Relaxed structures from a DFT study of CH3CH2I adsorbed on Rh(111) precovered with 1.9 (Cp) per nm²

They can include metastable forms and reference structures, such as a clean host or a free molecule. Learned potentials proposed many of the starting structures, and made any amorphous part.

A slab (C17H20IRh100), relaxed in rev-vdW-DF2 with the first 50 atoms held:
138
Lattice="13.4753 0 0 -6.7377 11.67 0 0 0 25" pbc="T T F"
Rh 0 1.556 6
Rh 2.695 1.556 6
Rh 5.39 1.556 6
Rh 8.085 1.556 6
Rh 10.78 1.556 6
Rh -1.347 3.89 6
Rh 1.348 3.89 6
Rh 4.043 3.89 6
Rh 6.738 3.89 6
Rh 9.433 3.89 6
Rh -2.695 6.224 6
Rh 0 6.224 6
Rh 2.695 6.224 6
Rh 5.39 6.224 6
Rh 8.085 6.224 6
Rh -4.043 8.558 6
Rh -1.347 8.558 6
Rh 1.348 8.558 6
Rh 4.043 8.558 6
Rh 6.738 8.558 6
Rh -5.39 10.892 6
Rh -2.695 10.892 6
Rh 0 10.892 6
Rh 2.695 10.892 6
Rh 5.39 10.892 6
Rh 1.348 0.778 8.2
Rh 4.043 0.778 8.2
Rh 6.738 0.778 8.2
Rh 9.433 0.778 8.2
Rh 12.128 0.778 8.2
Rh 0 3.112 8.2
Rh 2.695 3.112 8.2
Rh 5.39 3.112 8.2
Rh 8.085 3.112 8.2
Rh 10.78 3.112 8.2
Rh -1.347 5.446 8.2
Rh 1.348 5.446 8.2
Rh 4.043 5.446 8.2
Rh 6.738 5.446 8.2
Rh 9.433 5.446 8.2
Rh -2.695 7.78 8.2
Rh 0 7.78 8.2
Rh 2.695 7.78 8.2
Rh 5.39 7.78 8.2
Rh 8.085 7.78 8.2
Rh -4.043 10.114 8.2
Rh -1.347 10.114 8.2
Rh 1.348 10.114 8.2
Rh 4.043 10.114 8.2
Rh 6.738 10.114 8.2
Rh -0.005 4.665 10.344
Rh 2.702 4.659 10.35
Rh 5.385 0.007 10.378
Rh 8.085 0.012 10.377
Rh -1.342 2.325 10.369
Rh 1.333 2.321 10.373
Rh 4.048 2.314 10.375
Rh 6.739 2.329 10.371
Rh 9.427 2.323 10.38
Rh 5.399 4.659 10.359
Rh 8.08 4.664 10.362
Rh 10.771 4.677 10.383
Rh -4.035 7.005 10.381
Rh -1.362 7.005 10.372
Rh 1.339 7.008 10.353
Rh 4.047 7.01 10.359
Rh 6.745 7.009 10.353
Rh -5.378 9.337 10.399
Rh -2.698 9.332 10.374
Rh 0.003 9.338 10.386
Rh 2.694 9.347 10.36
Rh 5.386 9.348 10.401
Rh -4.053 11.662 10.363
Rh 4.055 11.664 10.366
Rh 6.736 11.666 10.375
Rh 2.701 1.573 12.509
Rh 10.763 1.565 12.506
Rh -1.338 3.897 12.511
Rh 1.343 3.905 12.519
Rh 4.015 3.907 12.506
Rh 9.45 3.889 12.506
Rh 0.017 6.198 12.508
Rh 2.689 6.184 12.497
Rh 5.388 6.215 12.518
Rh 8.052 6.21 12.514
Rh 6.725 8.525 12.507
Rh -2.71 10.915 12.512
Rh -0.014 10.876 12.506
Rh 2.689 10.905 12.519
Rh 6.732 3.906 12.6
Rh 1.319 8.545 12.568
Rh 4.049 8.539 12.579
Rh -1.346 8.556 12.579
Rh -5.389 10.9 12.602
Rh 0.005 1.585 12.698
Rh 5.368 1.556 12.71
Rh 8.091 1.555 12.708
Rh -2.697 6.192 12.707
Rh -4.054 8.563 12.705
Rh 5.382 10.896 12.703
C 6.732 3.357 14.64
C -1.784 8.238 14.627
C -5.892 11.194 14.641
C 12.006 0.051 14.729
C 0.688 0.994 14.696
C 5.989 1.101 14.741
C 7.467 1.099 14.742
C -0.712 1.317 14.729
C 5.55 2.47 14.702
C 7.911 2.466 14.704
C -3.418 6.52 14.736
C -2.005 6.778 14.697
C -4.121 7.822 14.737
C -3.121 8.854 14.692
C 6.213 10.637 14.701
I 2.672 8.828 14.859
H -3.264 9.874 15.049
H 1.477 1.654 15.062
H -1.126 2.247 15.123
H 4.581 2.815 15.068
H 8.881 2.805 15.073
H 9.606 5.615 15.148
H -1.243 6.087 15.063
H 6.005 9.635 15.083
H 4.256 11.651 15.131
H 5.407 0.275 15.153
H 8.046 0.271 15.154
H 6.732 4.307 15.186
H 2.292 6.168 15.245
H 4.812 6.411 15.181
H 8.355 7.942 15.16
H -0.94 8.693 15.159
H -5.1 10.722 15.231
C 2.834 6.824 15.944
C 4.276 6.452 16.148
H 4.338 5.444 16.597
H 4.799 7.153 16.816
H 2.261 6.998 16.863

A slab (C17H20IRh100), relaxed in rev-vdW-DF2 with the first 50 atoms held:
138
Lattice="13.4753 0 0 -6.7377 11.67 0 0 0 25" pbc="T T F"
Rh 0 1.556 6
Rh 2.695 1.556 6
Rh 5.39 1.556 6
Rh 8.085 1.556 6
Rh 10.78 1.556 6
Rh -1.347 3.89 6
Rh 1.348 3.89 6
Rh 4.043 3.89 6
Rh 6.738 3.89 6
Rh 9.433 3.89 6
Rh -2.695 6.224 6
Rh 0 6.224 6
Rh 2.695 6.224 6
Rh 5.39 6.224 6
Rh 8.085 6.224 6
Rh -4.043 8.558 6
Rh -1.347 8.558 6
Rh 1.348 8.558 6
Rh 4.043 8.558 6
Rh 6.738 8.558 6
Rh -5.39 10.892 6
Rh -2.695 10.892 6
Rh 0 10.892 6
Rh 2.695 10.892 6
Rh 5.39 10.892 6
Rh 1.348 0.778 8.2
Rh 4.043 0.778 8.2
Rh 6.738 0.778 8.2
Rh 9.433 0.778 8.2
Rh 12.128 0.778 8.2
Rh 0 3.112 8.2
Rh 2.695 3.112 8.2
Rh 5.39 3.112 8.2
Rh 8.085 3.112 8.2
Rh 10.78 3.112 8.2
Rh -1.347 5.446 8.2
Rh 1.348 5.446 8.2
Rh 4.043 5.446 8.2
Rh 6.738 5.446 8.2
Rh 9.433 5.446 8.2
Rh -2.695 7.78 8.2
Rh 0 7.78 8.2
Rh 2.695 7.78 8.2
Rh 5.39 7.78 8.2
Rh 8.085 7.78 8.2
Rh -4.043 10.114 8.2
Rh -1.347 10.114 8.2
Rh 1.348 10.114 8.2
Rh 4.043 10.114 8.2
Rh 6.738 10.114 8.2
Rh 1.344 7.003 10.346
Rh 6.74 7 10.344
Rh 0.002 0.009 10.379
Rh 5.382 0.007 10.394
Rh 8.079 0.007 10.369
Rh 10.777 0.02 10.374
Rh -1.346 2.332 10.374
Rh 1.341 2.321 10.378
Rh 4.057 2.32 10.37
Rh 6.738 2.331 10.378
Rh 9.435 2.322 10.389
Rh -2.694 4.665 10.369
Rh -0.01 4.665 10.363
Rh 2.698 4.658 10.359
Rh 5.407 4.66 10.37
Rh 8.082 4.658 10.379
Rh -4.041 7.011 10.373
Rh -1.351 7.018 10.369
Rh 4.045 7.008 10.364
Rh -5.376 9.329 10.374
Rh -2.693 9.338 10.375
Rh -0.013 9.34 10.379
Rh 2.703 9.341 10.375
Rh 5.393 9.348 10.369
Rh -4.032 11.664 10.36
Rh 2.695 1.546 12.512
Rh 1.375 3.91 12.51
Rh 4.018 3.907 12.504
Rh 9.434 3.924 12.499
Rh -2.693 6.202 12.504
Rh 0.018 6.227 12.515
Rh 2.683 6.215 12.515
Rh 5.391 6.231 12.51
Rh 8.062 6.234 12.517
Rh 1.348 8.546 12.519
Rh 6.733 8.548 12.522
Rh -5.401 10.896 12.504
Rh 0.022 10.875 12.503
Rh 2.683 10.892 12.522
Rh 5.389 10.874 12.507
Rh 8.083 1.548 12.604
Rh -1.333 3.915 12.604
Rh 4.032 8.551 12.605
Rh -2.714 10.89 12.61
Rh 0.026 1.555 12.698
Rh 5.375 1.554 12.704
Rh 10.78 1.557 12.705
Rh 6.738 3.917 12.699
Rh -4.071 8.542 12.697
Rh -1.334 8.547 12.705
C 7.587 1.881 14.641
C -1.273 3.347 14.638
C -2.731 10.291 14.646
C -0.58 1.076 14.733
C 11.418 1.105 14.737
C 6.231 1.299 14.701
C -0.109 2.434 14.695
C 5.257 2.356 14.73
C 11.008 2.482 14.7
C 7.394 3.35 14.698
C 5.986 3.64 14.727
C -3.459 8.029 14.723
C -1.982 8.034 14.726
C -3.906 9.395 14.701
C -1.545 9.403 14.705
H -0.013 0.233 15.131
H 6.06 0.297 15.092
H 10.823 0.287 15.149
H 4.245 2.261 15.128
H 0.867 2.757 15.061
H 10.058 2.848 15.083
H 8.156 4.035 15.074
H 5.551 4.562 15.117
H 2.52 5.985 15.133
H -4.043 7.194 15.114
H -1.395 7.204 15.125
H -4.876 9.726 15.075
H -0.579 9.733 15.091
H 8.391 1.407 15.216
H -1.253 4.293 15.192
I 4.454 8.6 15.178
H -2.751 11.225 15.219
H 1.798 8.389 15.407
C 2.437 6.427 16.143
C 2.528 7.93 16.089
H 1.45 6.133 16.544
H 3.213 5.987 16.787
H 2.52 8.423 17.069

A slab (C17H20IRh100), relaxed in rev-vdW-DF2 with the first 50 atoms held:
138
Lattice="13.4753 0 0 -6.7377 11.67 0 0 0 25" pbc="T T F"
Rh 0 1.556 6
Rh 2.695 1.556 6
Rh 5.39 1.556 6
Rh 8.085 1.556 6
Rh 10.78 1.556 6
Rh -1.347 3.89 6
Rh 1.348 3.89 6
Rh 4.043 3.89 6
Rh 6.738 3.89 6
Rh 9.433 3.89 6
Rh -2.695 6.224 6
Rh 0 6.224 6
Rh 2.695 6.224 6
Rh 5.39 6.224 6
Rh 8.085 6.224 6
Rh -4.043 8.558 6
Rh -1.347 8.558 6
Rh 1.348 8.558 6
Rh 4.043 8.558 6
Rh 6.738 8.558 6
Rh -5.39 10.892 6
Rh -2.695 10.892 6
Rh 0 10.892 6
Rh 2.695 10.892 6
Rh 5.39 10.892 6
Rh 1.348 0.778 8.2
Rh 4.043 0.778 8.2
Rh 6.738 0.778 8.2
Rh 9.433 0.778 8.2
Rh 12.128 0.778 8.2
Rh 0 3.112 8.2
Rh 2.695 3.112 8.2
Rh 5.39 3.112 8.2
Rh 8.085 3.112 8.2
Rh 10.78 3.112 8.2
Rh -1.347 5.446 8.2
Rh 1.348 5.446 8.2
Rh 4.043 5.446 8.2
Rh 6.738 5.446 8.2
Rh 9.433 5.446 8.2
Rh -2.695 7.78 8.2
Rh 0 7.78 8.2
Rh 2.695 7.78 8.2
Rh 5.39 7.78 8.2
Rh 8.085 7.78 8.2
Rh -4.043 10.114 8.2
Rh -1.347 10.114 8.2
Rh 1.348 10.114 8.2
Rh 4.043 10.114 8.2
Rh 6.738 10.114 8.2
Rh -0.004 4.665 10.344
Rh 2.704 4.662 10.35
Rh 5.386 0.007 10.376
Rh 8.089 0.017 10.375
Rh -1.341 2.324 10.369
Rh 1.336 2.324 10.372
Rh 4.051 2.315 10.374
Rh 6.74 2.332 10.374
Rh 9.425 2.33 10.385
Rh 5.406 4.661 10.36
Rh 8.08 4.67 10.382
Rh 10.771 4.674 10.377
Rh -1.366 6.996 10.371
Rh 1.344 7.007 10.354
Rh 4.054 7.01 10.364
Rh 6.753 7.006 10.364
Rh 9.431 7 10.376
Rh -5.382 9.336 10.392
Rh -2.711 9.331 10.373
Rh 0.002 9.335 10.382
Rh 2.699 9.347 10.358
Rh 5.39 9.344 10.404
Rh -4.053 11.663 10.36
Rh 4.059 11.663 10.368
Rh 6.737 11.668 10.374
Rh 2.705 1.573 12.506
Rh 10.768 1.565 12.507
Rh -1.326 3.904 12.511
Rh 1.347 3.913 12.517
Rh 4.016 3.908 12.505
Rh 9.459 3.876 12.502
Rh 0.009 6.207 12.512
Rh 2.689 6.189 12.501
Rh 5.389 6.212 12.518
Rh 6.719 8.539 12.502
Rh -1.334 8.571 12.505
Rh -2.709 10.9 12.514
Rh -0.013 10.872 12.508
Rh 2.691 10.904 12.518
Rh 6.721 3.898 12.605
Rh 8.073 6.218 12.61
Rh 1.316 8.545 12.579
Rh 4.051 8.543 12.58
Rh -5.378 10.908 12.598
Rh 5.365 1.548 12.701
Rh 0.01 1.593 12.693
Rh 8.093 1.553 12.709
Rh -2.677 6.206 12.697
Rh -4.039 8.568 12.703
Rh 5.39 10.902 12.711
C 6.702 3.326 14.642
C 8.61 6.478 14.643
C -5.861 11.227 14.639
C 12.033 0.075 14.734
C 0.711 1.025 14.691
C 5.982 1.063 14.732
C 7.459 1.075 14.736
C -0.69 1.344 14.729
C 5.529 2.427 14.7
C 7.891 2.446 14.706
C 9.977 5.912 14.698
C -2.544 6.987 14.725
C 8.78 7.945 14.7
C -3.293 8.261 14.727
C 6.244 10.665 14.705
I 2.691 8.839 14.856
H 1.499 1.69 15.049
H 11.024 0 15.142
H 5.405 0.226 15.13
H 8.044 0.251 15.148
H -1.104 2.274 15.121
H 4.558 2.762 15.068
H 8.854 2.789 15.088
H 10.183 4.909 15.076
H 4.931 6.521 15.14
H -1.528 6.906 15.114
H 7.998 8.594 15.091
H -2.87 9.182 15.132
H 6.032 9.667 15.093
H 6.683 4.262 15.209
H 7.803 6.015 15.221
H -5.046 10.766 15.209
H 2.425 6.167 15.274
C 2.957 6.852 15.952
C 4.419 6.542 16.122
H 4.537 5.541 16.573
H 4.927 7.269 16.773
H 2.401 7.01 16.885
